Calculated properties

La3Cu2BiO8 in P4mm, Au substituting for Cu (site 1 of 2), 1 in 4 by DFT (r2SCAN) (remark: doubtful) => near-EF spin polarization -8.16 %
Mg2VO4 in Fd-3m, Fe substituting for V, 1 in 4 by DFT (r2SCAN) => near-EF spin polarization 65.04 %, total spin magnetic moment of the cell 7 μB, maximum local spin moment 3.898 μB